DFT results

hexagonal NbCrGaC (space group P-6m2, #187) by r²SCAN -> elastic constant C$_{11}$ 277 GPa, elastic constant C$_{12}$ 131 GPa, elastic constant C$_{13}$ 112 GPa, elastic constant C$_{33}$ 287 GPa, elastic constant C$_{44}$ 108 GPa
trigonal Rb$_2$BaO$_2$ (space group P-3m1, #164) by HSE -> calculated band gap E$_g$ 2.41 eV
tetragonal Sr$_2$AgZn$_3$Sn$_4$ (space group P-4m2, #115) by r²SCAN -> wavelength of the reflectance dip 580 nm, R at the reflectance dip 49 %
Y4Te3Se2S2 (space group C2/m) by r²SCAN+rVV10 -> modulus of rigidity 25.3 GPa, Young's modulus 65.5 GPa, Poisson's ratio ν 0.29, ρ$_{calc}$ 5.08 g cm⁻³, incompressibility K 52.9 GPa, universal anisotropic index 0.89
Ba2LaMoO6 (space group C2/m) by r²SCAN+U -> bulk modulus divided by modulus of rigidity 3.09, longitudinal elastic wave velocity (v$_l$) 5.40 km/s, v$_t$ 2.57 km/s, v$_m$ 2.89 km/s, θ$_D$ 341 K, κ$_L$,min 0.92 W/(m·K)
CoAuZn2 (space group P4/mmm) by r²SCAN -> fractional change in magnetic moment per fractional change in volume 1.30, incompressibility K 135 GPa
Y3CrAl3Ge2 (space group P-62m) by r²SCAN -> EFG V$_{zz}$ (Y) -2.08 ×10²¹ V/m², EFG asymmetry parameter η at the Y site 0.76, EFG V$_{zz}$ (Cr) -2.32 ×10²¹ V/m², EFG asymmetry parameter η at the Cr site 0.00, unsigned quadrupole coupling constant (QCC) of Cr 8.41 MHz, highest zero-field quadrupole resonance frequency of the Cr nuclei 4.21 MHz
monoclinic V$_4$Mo$_3$Cr$_2$ (space group C2/m, #12) by r²SCAN -> unscreened plasma frequency 5.72 eV, rms Fermi velocity ⟨v_F²⟩^(1/2) 5.08 ×10⁵ m/s, λ × ρ$_0$ 8.20 ×10⁻¹⁶ Ω m², smallest principal plasma frequency 5.39 eV, largest principal plasma frequency 6.06 eV, product of resistivity and electron mean free path along the most favourable axis 7.36 ×10⁻¹⁶ Ω m²
triclinic C$_{16}$H$_{14}$N$_2$O$_4$ (space group P-1, #2) by r²SCAN+rVV10 -> compression modulus 20 GPa
tetragonal Y$_2$Ag$_2$Zn (space group P4/mbm, #127) by r²SCAN -> volume 22.9 Å³/atom
rhombohedral Bi$_6$O$_8$F (space group R-3, #148) by r²SCAN -> unscreened free-carrier plasma energy ħω_p 2.43 eV, lowest principal unscreened plasma frequency 2.33 eV, lowest volume plasmon energy E$_p$ 1.31 eV, width of the transparency window above the plasmon 2.06 eV, fraction of incident sunlight absorbed by an opaque specimen 78 %, light transmittance τ$_v$ of a 10 nm layer 86 %
orthorhombic MnFe$_2$Sn$_3$ (space group Cmmm, #65) by r²SCAN -> volume 18.7 Å³/atom
tetragonal Sr$_2$RuRh$_3$Si$_4$ (space group P-4m2, #115) by r²SCAN -> Fermi-level density of states 0.30 per eV per atom
cubic HfCr$_4$Al (space group F-43m, #216) by r²SCAN -> Hf 5d PDOS at E$_F$ (states/eV/Hf atom) 1.16, Cr 3d PDOS at E$_F$ (states/eV/Cr atom) 1.02, Al 3p PDOS at E$_F$ (states/eV/Al atom) 0.24
open-framework elemental silicon (Si24) by r²SCAN -> electron DOS effective mass 1.4 m₀, N$_C$ (300 K) 4.3e+19 cm^-3, energy separation between the two lowest conduction bands 0.00 eV, hole effective mass m$_h$* 0.31 m₀, hole density-of-states effective mass 0.48 m₀, effective DOS N$_v$ (T = 300 K) 8.4e+18 cm^-3; vs measured: Si (Fd-3m): hole mass = 0.56 m_e (averaged value)
orthorhombic barium difluoride (space group Pnma, #62) by r²SCAN -> bulk modulus divided by modulus of rigidity 2.91, longitudinal elastic wave velocity (v$_l$) 4.04 km/s, v$_t$ 1.96 km/s, v$_m$ 2.20 km/s, θ$_D$ 251 K, κ$_L$,min 0.65 W/(m·K); vs measured: BaF2 (cubic, Fm-3m): Debye temperature = 283 K; BaF2 (fluorite, Fm-3m): longitudinal speed of sound = 4.35 km/s (polycrystal), transverse speed of sound = 2.284 km/s (298 K, Hill average, pulse superposition)
tetragonal Cu$_8$Zn (space group I4/mmm, #139) by r²SCAN -> mean net atomic charge of Cu from Bader analysis -0.03 e, mean net atomic charge of Zn from Bader analysis 0.24 e
Ba2ZnHfSe5 (space group Cmc21) by r²SCAN+rVV10 -> nearest-neighbour Zn–Se distance 2.37 Å, nearest-neighbour Hf–Se distance 2.59 Å, nearest-neighbour Ba–Se distance 3.16 Å
SnHgAg2Te4 (space group I-42m) by r²SCAN+rVV10 -> modulus of rigidity 12.6 GPa, Young's modulus 34.5 GPa, Poisson's ratio ν 0.37, ρ$_{calc}$ 6.51 g cm⁻³, incompressibility K 44.2 GPa, universal anisotropic index 1.1
CsRbSe2 (space group P-62m) by r²SCAN+rVV10 -> conduction-band effective mass 0.49 m₀
LiVO(CO3) (space group P21/c) by r²SCAN+U -> conduction-band effective mass 7.70 m₀
rhombohedral Sc$_8$CS$_3$ (space group R-3m, #166) by r²SCAN -> mean net atomic charge of Sc from Bader analysis 1.13 e, mean net atomic charge of C from Bader analysis -3.56 e, mean net atomic charge of S from Bader analysis -1.83 e
trigonal KFeRhCl$_6$ (space group P312, #149) by r²SCAN+U+rVV10 -> electron effective mass in the ab plane 8.6 m₀, effective electron mass in the c direction 4.9 m₀
rhombohedral CuZn$_2$Ga$_6$ (space group R3, #146) by r²SCAN -> nearest-neighbour Cu–Ga distance 2.47 Å, NN Zn–Zn separation 2.47 Å